| Formula | Symmetry | Method | Exfoliation energy [meV/Å²] |
|---|---|---|---|
| AuRuF$_{7}$ | P$\bar{1}$ | r2SCAN+rVV10 | 12.7 |